4H-SiC, (Ti_Si–V_Si) defect complex, Si h site and Si k site, spin polarization 2 μB at q=0, 3 μB at q=-1, metastable atomic arrangement at q=0; DD-r2SCAN + one-dimensional multiphonon theory with HSE06 coupling (remark: the same atoms are lower as another defect; may be a broken-symmetry spin state; the spin is unsure; the pair isn't bound at some charges; other routes probably dominate; such values missed their lab check badly, and real capture can be far faster); σ_p(T = 300 K) for direct multiphonon capture of a hole at a defect of charge -1 2.6e-19 cm²
HfZrO4 [Pc], C on O's site next to interstitial H, on the O site with 2 Hf + 1 Zr neighbours at a mean 2.11 Å, net spin 1 μB at charge +2 and 0 μB at charge +1, in a metastable form at charge +1; HSE06 + one-dimensional multiphonon theory (remark: it has rearranged away from the named sites; one charge is never the lowest (negative U); other routes probably dominate; such values missed their lab check badly, and real capture can be far faster); electron capture cross-section σ_n at 300 K via direct multiphonon emission, defect charge q = +2 before capture 6.4e-24 cm²; electron capture cross-section σ_n at 450 K via direct multiphonon emission, defect charge q = +2 before capture 9e-23 cm²; direct multiphonon rate coefficient for electron capture at T = 300 K into the defect with initial charge q = +2 5.6e-17 cm³/s; apparent activation energy for thermally activated electron capture, from σ_n(T) near 300 K, capture at charge +2 0.14 eV
baddeleyite-type HfO2, (Ba_Hf–Ta_Hf) defect complex, N↑ − N↓ equivalent to 1 μB at q = 0 and 0 μB at q = -1, higher-lying local minimum at q = -1; HSE06 + one-dimensional multiphonon theory (remark: one charge is never the lowest (negative U); the host also self-traps holes; from an extrapolated curve; near or past the s-wave limit, so it only shows fast capture; such values missed their lab check badly, and real capture can be far faster); σ_p(T = 300 K) for direct multiphonon capture of a hole at a defect of charge -1 2.4e-14 cm²; σ_p(T = 150 K) for direct multiphonon capture of a hole at a defect of charge -1 4.5e-14 cm²; σ_p(T = 450 K) for direct multiphonon capture of a hole at a defect of charge -1 1.6e-14 cm²; direct multiphonon rate coefficient for hole capture at T = 300 K into the defect with initial charge q = -1 1.6e-07 cm³/s; apparent activation energy E_σ for hole capture at charge -1, from the cross-section near 300 K -0.02 eV
alpha-Al2O3, point defect Pb_Al, net magnetization 1 μB (q = 0), 0 μB (q = -1); r2SCAN + one-dimensional multiphonon theory with HSE06 coupling (remark: such values missed their lab check badly, and real capture can be far faster); electron capture cross-section σ_n at 300 K via direct multiphonon emission, defect charge q = 0 before capture 2.6e-22 cm²
zincite (ZnO), point defect As_Zn, net magnetization 0 μB (q = +3), 1 μB (q = +2); DD-r2SCAN + one-dimensional multiphonon theory with HSE06 coupling (remark: one charge is never the lowest (negative U); from an extrapolated curve; near or past the s-wave limit, so it only shows fast capture; such values missed their lab check badly, and real capture can be far faster); electron capture cross-section σ_n at 300 K via direct multiphonon emission, defect charge q = +3 before capture 1.8e-12 cm²
β-Ga2O3, point defect Re_Ga, Ga site type: 6 × O at mean 2.00 Å, spin polarization 2 μB at q = +2 and 3 μB at q = +1; HSE06 + one-dimensional multiphonon theory (remark: the carrier changes its orbital on the way; the host also self-traps holes; from an extrapolated curve; other routes probably dominate; the repulsion is overstated; such values missed their lab check badly, and real capture can be far faster); σ_p(T = 300 K) for direct multiphonon capture of a hole at a defect of charge +1 5.2e-24 cm²; σ_p(T = 450 K) for direct multiphonon capture of a hole at a defect of charge +1 4.7e-23 cm²; direct multiphonon rate coefficient for hole capture at T = 300 K into the defect with initial charge q = +1 3.1e-17 cm³/s; apparent activation energy E_σ for hole capture at charge +1, from the cross-section near 300 K 0.14 eV
wurtzite GaN [P63mc], Fe on Ga's site next to interstitial F, net spin 4 μB at charge 0 and 5 μB at charge -1; DD-r2SCAN + one-dimensional multiphonon theory with HSE06 coupling (remark: the same atoms are lower as another defect; other routes probably dominate; such values missed their lab check badly, and real capture can be far faster); electron capture cross-section σ_n at 300 K via direct multiphonon emission, defect charge q = 0 before capture 2.6e-24 cm²
diamond cubic Si, (Au_Si–B_Si) defect complex, net magnetization 1 μB (q = +1), 2 μB (q = 0); HSE06 + one-dimensional multiphonon theory (remark: the spin is unsure; from an extrapolated curve; such values missed their lab check badly, and real capture can be far faster); σ_p(T = 300 K) for direct multiphonon capture of a hole at a defect of charge 0 2.4e-15 cm²; σ_p(T = 150 K) for direct multiphonon capture of a hole at a defect of charge 0 9.1e-16 cm²; σ_p(T = 450 K) for direct multiphonon capture of a hole at a defect of charge 0 3.7e-15 cm²; direct multiphonon rate coefficient for hole capture at T = 300 K into the defect with initial charge q = 0 3.7e-08 cm³/s; apparent activation energy E_σ for hole capture at charge 0, from the cross-section near 300 K 0.03 eV
rutile SnO2, point defect Cd_Sn, net magnetization 2 μB (q = 0), 1 μB (q = -1); HSE06 + one-dimensional multiphonon theory (remark: the carrier changes its orbital on the way; other routes probably dominate; depends on where the coupling is taken; such values missed their lab check badly, and real capture can be far faster); σ_p(T = 300 K) for direct multiphonon capture of a hole at a defect of charge -1 7.5e-19 cm²; σ_p(T = 150 K) for direct multiphonon capture of a hole at a defect of charge -1 1e-18 cm²; σ_p(T = 450 K) for direct multiphonon capture of a hole at a defect of charge -1 7.1e-19 cm²; direct multiphonon rate coefficient for hole capture at T = 300 K into the defect with initial charge q = -1 7.5e-12 cm³/s; apparent activation energy E_σ for hole capture at charge -1, from the cross-section near 300 K -0.01 eV
diamond (C), point defect Se_C, N↑ − N↓ equivalent to 1 μB at q = -1 and 0 μB at q = -2, higher-lying local minimum at q = -1; DD-r2SCAN + one-dimensional multiphonon theory with HSE06 coupling (remark: such values missed their lab check badly, and real capture can be far faster); electron capture cross-section σ_n at 300 K via direct multiphonon emission, defect charge q = -1 before capture 9.4e-18 cm²
wurtzite AlN [P6_3mc], (C_N–V_Al) defect complex, N↑ − N↓ equivalent to 1 μB at q = +1 and 0 μB at q = 0, higher-lying local minimum at q = +1; r2SCAN + one-dimensional multiphonon theory with HSE06 coupling (remark: it has rearranged away from the named sites; one charge is never the lowest (negative U); the same atoms are lower as another defect; such values missed their lab check badly, and real capture can be far faster); σ_p(T = 300 K) for direct multiphonon capture of a hole at a defect of charge 0 7.4e-18 cm²
cubic Y2O3 [Ia-3], N on O's site, net spin 1 μB at charge 0 and 0 μB at charge -1; HSE06 + one-dimensional multiphonon theory (remark: the host also self-traps holes; other routes probably dominate; such values missed their lab check badly, and real capture can be far faster); σ_p(T = 300 K) for direct multiphonon capture of a hole at a defect of charge -1 4e-19 cm²; σ_p(T = 150 K) for direct multiphonon capture of a hole at a defect of charge -1 1.3e-19 cm²; σ_p(T = 450 K) for direct multiphonon capture of a hole at a defect of charge -1 1.7e-18 cm²; direct multiphonon rate coefficient for hole capture at T = 300 K into the defect with initial charge q = -1 2.8e-12 cm³/s; apparent activation energy E_σ for hole capture at charge -1, from the cross-section near 300 K 0.08 eV